Q: What does DFT-LDA give for BaPbZr2O6 (P4/mmm, tetragonal) (-1.5% uniaxial strain along [110])?
A: The electron band mass is 0.47 m0.